{"formula": "bare ruthenium(0001)", "case": "bis(ethylcyclopentadienyl)ruthenium adsorbed on a full inhibitor layer of 3-hexyne (bound by hexyne → C6H9* + ½ H2; 3.2 per nm²), 1.57 nm² cell", "xc": "optB88-vdW//r2SCAN+rVV10", "remark": "not checked against measurements", "molecular adsorption energy (negative if bound) [eV]": -0.92}
{"formula": "intermediate in the gas-phase ligand metathesis WBr₅ + BH₃ → WHBr₄ + BH₂Br", "case": "doublet, with both the old and the new bonds", "xc": "ωB97X-D3(BJ)", "B-Br distance (bond that the reaction forms) [Å]": 2.07, "B-Br Mayer bond order (bond that the reaction forms)": 0.81}